HfO2 (hafnium dioxide) in Pca21, orthorhombic, nearest-neighbor F_{O}–Vac_{Hf} pair by DFT-HSE06 (remark: F_O–v_Hf(+1) can rearrange into a lower defect; the host may rearrange around F_O–v_Hf(+1); F_O–v_Hf can rearrange into a lower defect; shallow levels aren't counted) -> highest stable q 1 e
4H-carborundum in P63mc, hexagonal, nearest-neighbor F_{C}–Sc_{Si} pair by DFT-HSE06 (remark: shallow levels aren't counted) -> highest stable q 2 e, q_min (most negative stable charge) -1 e